First-principles data

| Compound | Space group | System | Functional | Remark | Dipolar hyperfine coupling constant T of ¹⁸⁹Os (A_∥ = A_iso + 2T) [MHz] |
|---|---|---|---|---|---|
| bixbyite indium(III) oxide | - | substitutional Os impurity at the In site (OsIn), charge +3, spin 1, on the In site with 6 O at a mean 2.19 Å, about C2 symmetry, nucleus: Os with 6 O at 1.85 to 2.08 Å, part of the defect and with the most spin | r²SCAN on HSE06 geometries | transition-metal guests' couplings missed their lab check; the orbital term is left out, and may be large; the isotropic part lacks core polarization; in a test radical the isotropic part was over 25% off the all-electron value | 23.4 |
| alpha-aluminum oxide | R-3c | substitutional Os impurity at the Al site (OsAl), charge -2, spin 1/2, about C1 symmetry, nucleus: Os with 6 O at 2.08 to 2.39 Å, part of the defect and with the most spin | HSE06 hybrid DFT | transition-metal guests' couplings missed their lab check; this charge is never the stable one; the orbital term is left out, and may be large; the isotropic part lacks core polarization; in a test radical the isotropic part was over 25% off the all-electron value | 51.2 |